Sr3Fe2Ge3O12 (space group Ia-3d)
functional: r2SCAN+U
Bader partial charge averaged over Sr sites: 1.63 e
Bader partial charge averaged over Fe sites: 1.99 e
Bader partial charge averaged over Ge sites: 2.42 e
Bader partial charge averaged over O sites: -1.34 e

Cr2Ti6O15 (space group P-1)
functional: r2SCAN+U
Bader partial charge averaged over Cr sites: 1.88 e
Bader partial charge averaged over Ti sites: 2.41 e
Bader partial charge averaged over O sites: -1.22 e

C24H22Cu2I2N4 (space group P-1)
functional: r2SCAN+rVV10
Bader partial charge averaged over N sites: -1.32 e
Bader partial charge averaged over H sites: 0.06 e
Bader partial charge averaged over Cu sites: 0.44 e
Bader partial charge averaged over C sites: 0.16 e
Bader partial charge averaged over I sites: -0.46 e

Ba2PdH2S10O34 (space group P-1)
functional: r2SCAN meta-GGA
Bader partial charge averaged over Ba sites: 1.80 e
Bader partial charge averaged over Pd sites: 1.07 e
Bader partial charge averaged over H sites: 0.70 e
Bader partial charge averaged over S sites: 3.97 e
Bader partial charge averaged over O sites: -1.35 e